Computed values

| formula | case | method | remark | result |
|---|---|---|---|---|
| 0.50 ML O/Mo(110) in the (2×1) phase (3-fold hollow sites) | reaction BuSH → SBu* + H* (by S-H scission, on the surface's metal atoms; BuSH = butanethiol), lateral cell area: 1.12 nm² | RPBE//r²SCAN+rVV10 | r2SCAN+rVV10 missed its lab check on barriers | reaction barrier from the adsorbed state 0.43 eV; transition-state level, with the zero of energy at the separated reactants 0.46 eV |
| gas-phase dissociation GeMe3Br → GeMe3 + Br | - | B2GP-PLYP-D3(BJ)//ωB97X-D3(BJ) | not checked against measurements | bond strength (BDE, 0 K) 3.89 eV |
| α-cristobalite SiO2(101) slab with single (Q3) silanols at a coverage of 4.9 nm⁻² | N atom (in C7H12NOZr; bonded to 2 C and Zr) of the adsorbed product of the step O-Zr(C5H5)(NMe2)2* + H2O → O-Zr(C5H5)(NMe2)(OH)* + HNMe2 (earlier: ZrCp(NMe2)3 binds at O-H and loses NMe2 as HNMe2), areal coverage of 0.61 per square nanometer | PBEsol ΔSCF on r²SCAN+rVV10 geometries | its lab check passed, but had no case like this; the product may have lower forms | nitrogen 1s ionisation energy referred to the adsorbate-free surface's vacuum level after calibration against a single measured line 403.62 eV |
| CH3CH2CH2* -> CH3CHCH2* + H* on PtSi(011) with Si termination, in the b < a < c setting | - | rev-vdW-DF2 | - | r(C···H) of the scissile bond in the transition structure 1.91 Å; magnitude of the imaginary frequency at the transition state in the rigid-slab approximation 538 cm⁻¹; net Bader charge on the adsorbate in the activated complex -0.74 e; zero-point energy correction to the forward activation energy -0.19 eV |
| polar orthorhombic (Pca21) Hf0.5Zr0.5O2 with Ti on 6.25% of the cation sites | (111) film at +3% biaxial strain, one quasi-random Hf15Zr15Ti2O64 cell, uniform polarization reversal through the tetragonal structure | r²SCAN+rVV10 | this method missed its lab check; real films switch at far lower fields | intrinsic switching field from the maximum slope of the energy path, forward 8.2 MV/cm; theoretical intrinsic coercivity from the steepest slope of the polarization-reversal path, backward 5.9 MV/cm |
| oxygen-deficient ferroelectric o-phase HfO2 (Pca2_1), uncompensated, O-site vacancy fraction 1.56% | (001) layer strained +2% along both in-plane axes, Hf32O63 cell, single ferroelectric domain, long axis labeled 1, polarized along axis 3 relative to the fluorite structure | r2SCAN | not checked against measurements | piezoelectric constant e33 -2.09 C m⁻²; piezoelectric constant e31 -3.19 C m⁻²; piezoelectric constant e32 -1.83 C m⁻²; piezoelectric constant e15 -0.62 C m⁻²; piezoelectric constant e24 0.42 C m⁻² |
| bare W(110) | reaction [S]* + MoCl5 → Cl* + [S]MoCl4* at a full inhibitor layer of benzenethiol (bound by PhSH → C6H5* + S* + ½ H2; 2.0 per nm²), 1.48 nm² cell | optB88-vdW//r²SCAN+rVV10 | not checked against measurements | ΔE_rxn (separated reactants → adsorbed products) -2.03 eV; reaction energy including product desorption, relative to the separated reactants 0.96 eV |
| the aqueous cleavage of the Si-O bond of Si(OH)3-OSiH3 (a cluster model of SiO2) by H3PO4 with H3O⁺ | 3 further explicit waters, etchant at 1 mol/L, its parts already together, associative path | ωB97M-V/SMD//B3LYP-D4 | this method missed its lab check | relative Gibbs energy of the post-reaction complex (25 °C, separated reactants as zero) 30.8 kJ mol⁻¹ |
| a-Al2O3 (7.2 OH/nm²) | reaction O-[C3H9Si]* + GaMe3 → O-GaMe2* + [C3H9Si]Me (GaMe3 = trimethylgallium) at a full inhibitor layer of (dimethylamino)trimethylsilane (bound by SiMe3(NMe2) + H* → SiC3H9* + C2H7N; 2.7 per nm²), lateral cell area: 1.11 nm² | r²SCAN+rVV10 | not checked against measurements; one patch of a glass that a learned potential made; the slab has a lower form | transition-state level, with the zero of energy at the separated reactants 1.18 eV; reaction barrier from the adsorbed state 1.78 eV; ΔE_rxn (separated reactants → adsorbed products) -0.15 eV; reaction energy including product desorption, relative to the separated reactants 0.38 eV |
| reaction IrH(PF3)4(g) + 5/2 (CH3)2NNH2(g) → Ir(s) + 2 HN(CH3)2(g) + 4 PF3(g) + HCN(g) + 2 NH3(g) | - | optB88-vdW//rev-vdW-DF2 | this method missed its lab check, putting depositions too far uphill | ΔEel for the reaction 0.40 eV; ΔrG at 200 °C, pi = 1 bar for every gas -4.17 eV; ΔrG at 300 °C, pi = 1 bar for every gas -5.05 eV; ΔrG at 400 °C, pi = 1 bar for every gas -5.92 eV |
| free-standing h-BN monolayer with one B vacancy, the 3 atoms bordering it swapped for O, plus one Sn adatom | adsorption configuration, supercell of 71 atoms excluding the adatom | r²SCAN+rVV10 | - | HOMO energy relative to the vacuum level on the atom's side -3.83 eV; lowest unoccupied level relative to vacuum on the atom side -2.47 eV |
| the reaction Ru(PhEt)(chd)* → Ru(cyclo[C(CHCH3)CHCHCHCHCH])(chd)* + H* on Ru(0001) precovered with 5.0 H per nm² | 1.59 nm² cell, PhEt: ethylbenzene, chd: 1,3-cyclohexadiene | optB88-vdW//rev-vdW-DF2 | the same calculation in rev-vdW-DF2 missed its lab check on clean surfaces' barriers; the search may have missed a lower arrangement of the layer; any barrier to entering the layer is left out | apparent activation energy relative to the gas-phase reactant -1.39 eV |
| aqueous etch step in which water, assisted by NH3, cleaves the Si-Si bond of the Si cluster model Si(SiH3)F2-SiH3 | associative alternative to the lowest reaction path identified, at 1 M etchant with 3 more explicit waters | DLPNO-CCSD(T)/CBS//B3LYP-D4 plus ωB97M-V/SMD solvation | this method missed its lab check | ΔG‡(25 °C, largest rise from reactants or any earlier minimum) 51.1 kJ mol⁻¹ |
| baddeleyite-type hafnium oxide | silver in an interstitial position, spin magnetic moments of 1 and 0 μB in charge states +2 and +1, respectively | DD-r²SCAN | one vibration describes it poorly; such values missed their lab check | HR factor, q = +2, starting at the q = +1 geometry 89; effective vibrational quantum ħΩ at charge +2 along the generalized coordinate Q between charge states +2 and +1 14 meV; HR factor, q = +1, starting at the q = +2 geometry 83; effective vibrational quantum ħΩ at charge +1 along the generalized coordinate Q between charge states +2 and +1 16 meV; full width at half maximum of the emission band at 0 K for electron capture at charge +2 0.41 eV |
| P-4m2 Si3Ge doped with 1.5×10²¹ cm⁻³ Al (4.17% of the Si sites) | ordered alloy, periodic array of neutral dopants, site beside 2 Si and 2 Ge, at the undoped r2SCAN lattice, site symmetry mm2, no spin-orbit coupling | LAK on r²SCAN geometries | the same calculation in HSE06 missed its lab check; another form is close in energy, and other methods may prefer it | optical effective mass along c of the undoped host in the rigid-band approximation at the same hole concentration 0.390 mₑ; hole optical effective mass perpendicular to c from the rigid bands of the pristine host at equal carrier density 0.388 mₑ |
| silicon | substitutional iron dopant, charge state -1, 1 unpaired electron, free-carrier scattering neglected | r²SCAN + T-matrix and Boltzmann transport | this method missed its lab check on dopants that give free carriers; leaves out scattering by the defect's spin or reorientation; rough, as its electronic state depends on the k-points | defect concentration at which κ_latt(300 K) is 10% below its defect-free value 5e+17 per cm³; defect concentration at which κ_latt(300 K) is 50% below its defect-free value 2.1e+19 per cm³ |